First-principles data

The (100) surface plane of orthorhombic Ga$_{5}$Ge (#65) (11.7 Å thick layer) was studied in SevenNet-0 (machine-learned potential), where its surface energy equals 0.22 J/m2.
Within TM, the (11-20) surface plane of rhombohedral LiN$_{3}$ (#166) (8.1 Å thick layer) (remark: doubtful: it includes the strain energy of another functional's geometry) is found to have a surface energy of 0.29 J/m2.
The (010) surface plane of orthorhombic Ti$_{3}$Ru (#71) (4.4 Å thick layer) was studied in rMS-RPBEl (remark: doubtful: it includes the strain energy of another functional's geometry), where its surface energy equals 2.07 J/m2.
The (10-11) surface plane of hexagonal SrAs$_{2}$O$_{6}$ (#193) (3.9 Å thick layer) was studied in MACE-MPA-0 (machine-learned potential), where its surface energy equals 0.59 J/m2.
Within GGA-PBEsol, the (11-20) surface plane of rhombohedral AuCu$_{2}$Sn$_{3}$ (#148) (10.9 Å thick layer) is found to have a surface energy of 0.87 J/m2.
The (110) surface of Hf2ZrC3 (I4/mmm) (6.9 Å film) was studied in r²SCAN, where its surface energy equals 1.84 J/m2.
Within GGA-PBEsol, the (100) surface plane of monoclinic Pd$_{5}$Au (#12) (11.3 Å thick layer) is found to have a surface energy of 1.57 J/m2.
Within vdW-DF-cx, the (100) surface of PdAu4Ag3 (I4/mmm) (8.1 Å film) (remark: doubtful: it includes the strain energy of another functional's geometry) is found to have a surface energy of 1.50 J/m2.